Calculated properties

Calculations on Sr2MgNiSn6 in P-3m1 with DFT-r2SCAN yield a states at the Fermi level per eV per atom of its element (Sr 4d) of 0.30, a states at the Fermi level per eV per atom of its element (Ni 3d) of 0.87, a states at the Fermi level per eV per atom of its element (Sn 5s) of 0.11 and a states at the Fermi level per eV per atom of its element (Sn 5p) of 0.50.
Calculations on LaCu2Si in P63/mmc with DFT-r2SCAN yield a states at the Fermi level per eV per atom of its element (La 5d) of 0.74, a states at the Fermi level per eV per atom of its element (La 4f) of 0.068, a states at the Fermi level per eV per atom of its element (Cu 3d) of 0.082 and a states at the Fermi level per eV per atom of its element (Si 3p) of 0.28.
With r2SCAN+rVV10, we obtain for Bi3Te2Se2 in C2/m a states at the Fermi level per eV per atom of its element (Bi 6s) of 0.010, a states at the Fermi level per eV per atom of its element (Bi 6p) of 0.59, a states at the Fermi level per eV per atom of its element (Te 5s) of 0.033, a states at the Fermi level per eV per atom of its element (Te 5p) of 0.17 and a states at the Fermi level per eV per atom of its element (Se 4p) of 0.12.
With DFT-r2SCAN, we obtain for SrLaIn2 in P21/m a states at the Fermi level per eV per atom of its element (Sr 4d) of 0.30, a states at the Fermi level per eV per atom of its element (La 5d) of 0.56, a states at the Fermi level per eV per atom of its element (La 4f) of 0.062, a states at the Fermi level per eV per atom of its element (In 5s) of 0.012 and a states at the Fermi level per eV per atom of its element (In 5p) of 0.46.
Calculations on CrZnAl2 in I-4m2 with DFT-r2SCAN yield a states at the Fermi level per eV per atom of its element (Cr 3d) of 0.78, a states at the Fermi level per eV per atom of its element (Zn 3d) of 0.018 and a states at the Fermi level per eV per atom of its element (Al 3p) of 0.26.
Calculations on Sc2Zn3In in Fmmm with DFT-r2SCAN yield a states at the Fermi level per eV per atom of its element (Sc 3d) of 0.99, a states at the Fermi level per eV per atom of its element (Zn 3d) of 0.013, a states at the Fermi level per eV per atom of its element (In 5s) of 0.008 and a states at the Fermi level per eV per atom of its element (In 5p) of 0.33.
Calculations on Co7Ni3 in Amm2 with DFT-r2SCAN yield a states at the Fermi level per eV per atom of its element (Co 3d) of 0.68 and a states at the Fermi level per eV per atom of its element (Ni 3d) of 0.59.
With DFT-r2SCAN, we obtain for Sc3ZrFe in Pnma a states at the Fermi level per eV per atom of its element (Sc 3d) of 0.64, a states at the Fermi level per eV per atom of its element (Zr 4d) of 0.97 and a states at the Fermi level per eV per atom of its element (Fe 3d) of 0.37.